Q: What does LDA give for tetragonal (P42/nmc) ZrO2:Gd,F with Gd at a cation-site fraction of 6.25% and F at an anion-site fraction of 3.12% (zero external stress, random alloy modelled by one Zr30Gd2O62F2 SQS) (remark: the same calculation in r2SCAN+rVV10 missed its lab check)?
A: The energy relative to the polar Pca21 phase is 6.9 meV per formula unit.

Task: estimate the r2SCAN on r2SCAN+rVV10 geometries result for a Cl atom (in Cl2Hf; bonded to Hf; one of 2 alike) of reacted HfCl4 (split into Cl2Hf (on Si) and 2 × Cl (on Si)) on unpassivated silicon (100) in the p(2×2) tilted-dimer structure (at a coverage of 0.85/nm²) (remark: other products may be lower).
Answer: Bader charge of Cl (ground state) -0.57 e, Bader charge of Cl (with the core hole, counting its charge) 0.10 e, adsorbate's gain of Bader electrons with the core hole (which overstates the charge transfer) 0.44 and range of the initial-state Cl 2p3/2 shifts over the like atoms (highest less lowest) 0.30 eV

Q: What does HISS give for amorphous indium gallium oxide (1:2 In:Ga) with one O replaced by Cl (O site originally coordinated by four Ga atoms at 1.88, 1.94, 2.03 and 2.07 Å) (remark: a learned potential made the glass; not checked against measurements; one site in one model; includes a lasting rearrangement of the glass)?
A: The transition level below conduction band (+1/-1) is -0.18 eV.

Task: estimate the DD-PBE0 on HSE06 geometries result for the Si(Hf)–H(i) center in monoclinic HfO2 [P21/c, No. 14] (charge 0, spin 1/2, about C1 symmetry, nucleus: Si with 3 O at 1.64 to 1.67 Å, part of the defect and with the most spin) (remark: this charge is never the stable one; the isotropic part lacks core polarization).
Answer: isotropic ²⁹Si hyperfine coupling a -1099 MHz and axial ²⁹Si hyperfine coupling b (A∥ = a + 2b) -55.8 MHz

Q: What does r2SCAN+rVV10 give for the reaction O-ZnEt* + O3 → O-Zn(CH2CH2-OOOH)* (oxidant's insertion; following O-H* + ZnEt2 → O-ZnEt* + C2H6; the grafted Zn is bonded to one O and one OH of the surface) on hydroxylated wurtzite ZnO(0001), with 5.6 bridging OH per nm² (1.08 nm² cell) (remark: not checked against measurements; a higher saddle may lie on the way; a spin crossing wasn't calculated; one determinant describes ozone poorly; the polar slab has an unscreened field)?
A: The transition-state energy (relative to the separated reactants) is -0.47 eV and the reverse barrier is 1.91 eV.

Task: estimate the HSE06 on r2SCAN geometries result for one impact of a neutral 15 eV Ar atom on a-SiO2 (free OH areal density 1.4 nm⁻²) (incident along the normal, aimed at a point 0.1 Å from the middle of the widest gap between the top atoms, on a line that passes 0.78 Å from O 3.4 Å below the top and 1.48 Å from Si 3.7 Å below the top, slab at 0 K, at the moment of the greatest force on the projectile) (remark: not checked against measurements; one trajectory, not a mean; a learned potential made the glass).
Answer: potential energy (relative to the slab at rest and the projectile far away) 5.44 eV

Q: What does r2SCAN+rVV10 give for anatase-type TiO2 with Si occupying 1 of the Ti sites in 8 formula units ((001) layer biaxially strained by 0%, P-42m space group) (remark: not checked against measurements)?
A: The mean bond length of Ti is 1.940 Å, the shortest bond of Ti is 1.915 Å, the effective coordination number of Ti is 5.9, the largest displacement of Ti from its ideal site is 0.07 Å, the mean bond length of Si is 1.801 Å and the shortest bond of Si is 1.775 Å.

Q: What does HSE06 on r2SCAN geometries give for an O atom (neighbours Zn at 1.85 Å (which has 3 O), Ga at 1.92 Å (4 O), Zn at 2.14 Å (4 O), In at 2.41 Å (6 O); 1.92 Å from the defect) at an O vacancy (charge +2; the missing O was bonded to 1 Ga and 2 Zn; nearest metals Zn at 2.0 Å, Zn at 2.0 Å, Ga at 2.6 Å, Ga at 2.9 Å and In at 3.7 Å) in amorphous InGaZnO4 (a-InGaZnO4) (remark: such values missed their lab check; a learned potential made the glass; includes a lasting rearrangement of the glass)?
A: The quadrupole coupling C_Q of ¹⁷O is -3.99 MHz and the field-gradient asymmetry η is 0.63.

Q: What does r²SCAN give for the point defect Os(i) in Os2Al3 [I4/mmm, No. 139] (remark: not checked against measurements; its lowest form is Os on Al's site plus Al interstitial; a lower path may exist; uses lower magnetic states in which it wasn't relaxed)?
A: The migration volume (in the basal plane) is 3.4 Å³, the Vineyard attempt frequency (in the basal plane) is 3.6 THz and the magnitude of the saddle's imaginary frequency (in the basal plane) is 1.5 THz.

Q: What does PBEsol (partly with r2SCAN force constants) + T-matrix and Boltzmann transport give for the point defect Sb(Al) in sapphire (Al2O3) (1×10²⁰ cm⁻³ defects in the -2 charge state, Sb displaced from the lattice site on relaxation, without phonon–carrier scattering) (remark: the same calculation in r2SCAN missed its lab check on dopants that give free carriers; the defect's scattering is probably a little low; the change in the bonds probably reaches beyond the atoms calculated)?
A: The mean phonon-defect scattering rate from the force-constant change alone (2 THz) is 2.4 ns⁻¹, the mean phonon-defect scattering rate from the force-constant change alone (3 THz) is 13 ns⁻¹, the mean phonon-defect scattering rate from the force-constant change alone (4 THz) is 51 ns⁻¹, the mean phonon-defect scattering rate from the force-constant change alone (6 THz) is 320 ns⁻¹, the mean phonon-defect scattering rate from the force-constant change alone (8 THz) is 230 ns⁻¹ and the mean phonon-defect scattering rate from the force-constant change alone (12 THz) is 280 ns⁻¹.

Q: What does PBEsol with a finer k-mesh on r2SCAN+rVV10 geometries give for a shorted capacitor of polar (Pca21) Hf0.5Zr0.5O2 (001) on Ti-ended TiN(111) and under W(110) (8 cation planes thick, ordered alloy, rock-salt TiN and bcc W strained to fit the film, abrupt single-domain model, polarization counted from cubic fluorite, at the bottom electrode) (remark: the same calculation in r2SCAN+rVV10 missed its lab check; includes any change in the interface's bonding)?
A: The change in the electron barrier on polarization switching (pointing away from the electrode minus toward it) is 0.53 eV.

Q: What does r²SCAN give for a Zn atom (neighbours O at 1.96, 2.01 and 2.06 Å; H at 1.65 Å; nearest metal Zn at 2.91 Å; 1.65 Å from the defect) at interstitial H (charge -1; as H on metal; nearest metals Zn at 1.6 Å, Zn at 1.9 Å, Zn at 2.6 Å, Zn at 2.8 Å and Zn at 2.9 Å) in non-crystalline In–Ga–Zn oxide with [In]:[Ga]:[Zn] = 1:1:4 (remark: such values missed their lab check; a learned potential made the glass; usually not the lowest form at this charge; includes a lasting rearrangement of the glass)?
A: The quadrupole coupling C_Q of ⁶⁷Zn is 16.6 MHz and the field-gradient asymmetry η is 0.41.